Calculated properties

bare W(110), reaction MoOCl4 → MoOCl3* + Cl* at a full inhibitor layer of 3-hexyne (bound by hexyne → C6H9* + ½ H2; 3.4 per nm²), less one molecule per cell,, 1.48 nm² cell, gas at 10 Pa; transition-state theory on rev-vdW-DF2//r2SCAN+rVV10 (remark: not checked against measurements; from a constrained structure, not a true saddle; its electronic state is in doubt; with estimated vibrations); log10 of the rate constant of the reverse reaction in s⁻¹ at 400 °C: 12.2
clean TiN(100), reaction TiCl4 → TiCl3* + Cl* at a full inhibitor layer of acetylacetone (enol) (bound by Hacac → C5H7O2* + ½ H2; 3.4 per nm²), less one molecule per cell,, 1.78 nm² cell, gas at 10 Pa; transition-state theory on r2SCAN+rVV10 (remark: not checked against measurements; from a constrained structure, not a true saddle; the rate leaves out the wait in a deeper state, so may be far too fast; the top may be a constrained point on the way into the layer; with estimated vibrations); log10 of the rate constant of the reverse reaction in s⁻¹ at 250 °C: -9.7; log10 γ (γ = reaction probability per collision) at 250 °C: 0.0
bare C54-TiSi2(001), reaction HfCl4 → HfCl3* + Cl* at a full inhibitor layer of ethanol (bound by EtOH → C2H5O* + H*; 5.1 per nm²), less one molecule per cell,, 1.57 nm² cell, gas at 10 Pa; transition-state theory on r2SCAN+rVV10 (remark: not checked against measurements; from a constrained structure, not a true saddle; the inhibitors move aside, over an unknown barrier; the slab has a lower form; with estimated vibrations); log10 of the rate constant of the reverse reaction in s⁻¹ at 250 °C: 11.3; lg(rf / s⁻¹) per site, reverse reaction excluded, T = 250 °C: 4.1
clean Mo(110) surface, reaction Hf(NMe2)4 → C8H23HfN4* + H* (by C-H scission; Hf(NMe2)4 = tetrakis(dimethylamido)hafnium) at a full inhibitor layer of bis(dimethylamino)dimethylsilane (bound by SiMe2(NMe2)2 → SiC6H17N2* + ½ H2; 2.0 per nm²), 1.54 nm² cell, gas at 10 Pa; transition-state theory on rev-vdW-DF2//r2SCAN+rVV10 (remark: not checked against measurements; a product has no bond to the surface, and might desorb; an unconfirmed saddle; the inhibitors move aside, over an unknown barrier; with estimated vibrations); log10 of the rate constant of the reverse reaction in s⁻¹ at 250 °C: 5.7
clean Co(0001) surface, reaction MoO2Cl2 → MoO2Cl* + Cl* at a full inhibitor layer of aniline (bound by aniline → C6H6N* + ½ H2; 2.0 per nm²), 1.47 nm² cell, gas at 10 Pa; transition-state theory on rev-vdW-DF2//r2SCAN+rVV10 (remark: not checked against measurements; a higher saddle may lie on the way; from a constrained structure, not a true saddle; the inhibitors move aside, over an unknown barrier; with estimated vibrations); log10 of the rate constant of the reverse reaction in s⁻¹ at 400 °C: 11.3; lg(rf / s⁻¹) per site, reverse reaction excluded, T = 400 °C: 4.2
clean Ru(0001) surface, reaction Ru(chd)(CO)3 → C9H7O3Ru* + H* (by C-H scission; Ru(chd)(CO)3 = tricarbonyl(1,3-cyclohexadiene)ruthenium) at a full inhibitor layer of butanethiol (bound by BuSH → C4H9S* + ½ H2; 5.7 per nm²), less one molecule per cell,, 1.57 nm² cell, gas at 10 Pa; transition-state theory on rev-vdW-DF2//r2SCAN+rVV10 (remark: not checked against measurements; a product has no bond to the surface, and might desorb; an unconfirmed saddle; with estimated vibrations); log10 of the rate constant of the reverse reaction in s⁻¹ at 250 °C: 8.8
amorphous HfO2 with 6.7×10¹⁴ OH/cm², reaction O-H* + WCl5 → O-WCl4* + HCl, 1.19 nm² cell, gas at 10 Pa; transition-state theory on optB88-vdW//r2SCAN+rVV10 (remark: r2SCAN+rVV10 missed its lab check on sticking probabilities; a higher saddle may lie on the way; one patch of a glass that a learned potential made; other bonds change too; the saddle may be that of another motion; with estimated vibrations); log10 of the rate constant of the reverse reaction in s⁻¹ at 250 °C: 12.5; log10 γ (γ = reaction probability per collision) at 250 °C: 0.0
OH-terminated wurtzite ZnO(0001) with a bridging hydroxyl density of 5.6 nm⁻², reaction MoO2Cl2 → MoO2Cl* + Cl*, 1.08 nm² cell, gas at 10 Pa; transition-state theory on r2SCAN+rVV10 (remark: this method missed its lab check on sticking probabilities; a higher saddle may lie on the way; a lower path may exist; other bonds change too; the polar slab has an unscreened field); log10 of the rate constant of the reverse reaction in s⁻¹ at 250 °C: 10.3
amorphous Si3N4 with 4.3 NH2 and 4.3 NH per nm², reaction N-H* + Hf(OtBu)4 → N-Hf(OtBu)3* + tBuOH (Hf(OtBu)4 = tetrakis(tert-butoxo)hafnium) at a full inhibitor layer of acetic acid (bound by AcOH + NH2* → C2H3O2* + NH3; 4.3 per nm²), less one molecule per cell,, 1.16 nm² cell, gas at 10 Pa; transition-state theory on HSE06-D3(BJ)//r2SCAN+rVV10 (remark: not checked against measurements; its edge-sharing tetrahedra may be unusually reactive; one patch of a glass that a learned potential made; the slab has a lower form; with estimated vibrations); log10 of the rate constant of the reverse reaction in s⁻¹ at 250 °C: 9.9; log10 γ (γ = reaction probability per collision) at 250 °C: -23.2
OH-terminated a-WO3 (4.1 OH/nm²) as a model for tungsten native oxide, reaction O-H* + Hf(MeCp)2Me2 → O-Hf(MeCp)2Me* + CH4 (Hf(MeCp)2Me2 = dimethylbis(methylcyclopentadienyl)hafnium), 1.46 nm² cell, gas at 10 Pa; transition-state theory on ωB97M-V//r2SCAN+rVV10 (remark: r2SCAN+rVV10 missed its lab check on sticking probabilities; one patch of a glass that a learned potential made); log10 of the rate constant of the reverse reaction in s⁻¹ at 250 °C: -10.4
amorphous Al2O3 with 7.2×10¹⁴ OH/cm², reaction [C8H17S]* + MoCl5 → Cl* + [C8H17S]MoCl4 at a full inhibitor layer of 1-octanethiol (bound by OctSH + OH* → C8H17S* + H2O; 4.5 per nm²), less one molecule per cell,, 1.11 nm² cell, gas at 10 Pa; transition-state theory on r2SCAN+rVV10 (remark: not checked against measurements; from a constrained structure, not a true saddle; in the adsorbed product the ligand only bridges to the surface; one patch of a glass that a learned potential made; the slab has a lower form; the true top may be higher; with estimated vibrations); log10 of the rate constant of the reverse reaction in s⁻¹ at 400 °C: 6.6
hydroxylated m-ZrO2(-111) surface (4.5 bridging OH/nm²), reaction HfCpCl3 → Hf(C5H5)Cl2* + Cl* (HfCpCl3 = trichloro(cyclopentadienyl)hafnium), 1.33 nm² cell, gas at 10 Pa; transition-state theory on ωB97M-V//r2SCAN+rVV10 (remark: r2SCAN+rVV10 missed its lab check on sticking probabilities); log10 of the rate constant of the reverse reaction in s⁻¹ at 250 °C: 2.5
clean Pt(111) surface, reaction MoO2Cl2 → MoO2Cl* + Cl* at a full inhibitor layer of (dimethylamino)trimethylsilane (bound by SiMe3(NMe2) → SiC5H14N* + ½ H2; 1.8 per nm²), less one molecule per cell,, 1.67 nm² cell, gas at 10 Pa; transition-state theory on rev-vdW-DF2//r2SCAN+rVV10 (remark: not checked against measurements; an unconfirmed saddle; with estimated vibrations); log10 of the rate constant of the reverse reaction in s⁻¹ at 400 °C: 11.5; lg(rf / s⁻¹) per site, reverse reaction excluded, T = 400 °C: 4.2
(101) face of α-cristobalite (SiO2) bearing 4.9 NH2 groups per square nanometer, reaction N-H* + MoCl5 → N-MoCl4* + HCl, 1.63 nm² cell, gas at 10 Pa; transition-state theory on r2SCAN+rVV10 (remark: this method missed its lab check on sticking probabilities; the adsorbed by-product has given its proton to another atom; the slab has a lower form; the surface is metastable, as it has a lower form); log10 of the rate constant of the reverse reaction in s⁻¹ at 250 °C: 10.3
clean Cu(111) surface, reaction BuNH2 → C4H10N* + H* (by C-H scission; BuNH2 = butylamine), 0.88 nm² cell, gas at 10 Pa; transition-state theory on rev-vdW-DF2//r2SCAN+rVV10 (remark: this method missed its lab check on sticking probabilities; the product is barely a minimum); log10 of the rate constant of the reverse reaction in s⁻¹ at 250 °C: 12.5
amorphous TiO2 with 4.1 OH per nm², carrying the product of O-H* + MoF6 → O-MoF5* + HF (with that O pulled off the surface in the product's settled form), reaction MoOF5* + H2 → MoHOF4* + HF, 1.46 nm² cell, gas at 10 Pa; transition-state theory on r2SCAN+rVV10 (remark: not checked against measurements; one patch of a glass that a learned potential made; the precursor's own reaction is doubtful; the reference surface relaxed to a lower form; the surface rearranged as it relaxed); log10 of the rate constant of the reverse reaction in s⁻¹ at 250 °C: 9.3; Arrhenius activation energy for desorption of the gaseous product at 250 °C: 0.46 eV; log10 of the prefactor of desorption of the gaseous product in s⁻¹ at 250 °C: 16.0; log10 of the desorption rate constant of the gaseous product in s⁻¹ at 250 °C: 11.5; log10 γ (γ = reaction probability per collision) at 250 °C: -17.7